Computed values

PET-MAD-S 1.6 (machine-learned potential) gives Tl_Ga in trigonal BaCaZn₂Ga₂ intermetallic [P-3m1, no. 164] (1/8 substitution) a substitution energy of 0.2 eV. MS0 predicts that Au substituting for Ag in ZrNi4Ag [F-43m] (1 in 4) (remark: doubtful: it includes the strain energy of another functional's geometry) has a substitution energy of -0.7 eV. DFT (PBEsol) predicts that Al_Zn (site 4 of 5) in orthorhombic ordered ZnS₀.₆₂₅Se₀.₃₇₅ [Pmm2, no. 25] (1/16 substitution) has a substitution energy of 1.0 eV. PBEsol+D3(BJ) predicts that La substituting for Ba in Ba2SrS3 [P-3m1] (1 in 18) (remark: doubtful: it includes the strain energy of another functional's geometry) has a substitution energy of 0.0 eV. DFT (PBEsol) predicts that B_N in tetragonal Ba₂RhBiN (barium rhodium bismuth nitride) [P4/mmm, no. 123] (1/6 substitution) (remark: doubtful: the cell isn't fully relaxed) has a substitution energy of 2.5 eV. DFT (r2SCAN) predicts that Cd_Mg in rhombohedral BaMgPdZn intermetallic [R3m, no. 160] (1/8 substitution) has a substitution energy of 0.0 eV. DFT (PBEsol) gives Ga_Ge (site 1 of 3) in monoclinic Ge₅Si₇ [P2, no. 3] (1/10 substitution) a substitution energy of 0.4 eV. N12 predicts that Sn_Si (next to 4 Ni and 6 V) in trigonal VNiSi (vanadium nickel silicide) [P3m1, no. 156] (1/12 substitution) (remark: doubtful: it includes the strain energy of another functional's geometry) has a substitution energy of 1.3 eV.